| Crystal | Symmetry | System | Theory | Result |
|---|---|---|---|---|
| TaNbAl₆ | C2/m, no. 12 | - | LDA | formation enthalpy -0.38 eV per atom |
| CdZn₃Te₄ | P3m1, no. 156 | - | HSE06@PBE | calculated band gap 1.54 eV |
| sodium antimony disulfide (NaSbS₂) | R-3m, no. 166 | - | rev-vdW-DF2 | wavenumber of the lowest-lying optical phonon at the Brillouin zone centre (negative if imaginary) 71.00 1/cm |
| Hf2Si3C5 | R3m | +3% biaxial strain in the (0001) plane | GGA-PBE | strain component in the direction normal to (0001) -1.677 % |